compound  symmetry  case  method  mean density of states in a window of roughly ±0.4 eV centred on E_F [states/eV per atom]
Ti3SnN  Cmcm, #63  neutral Ti vacancy (15-fold site), 30-atom supercell  DFT (r2SCAN)  0.577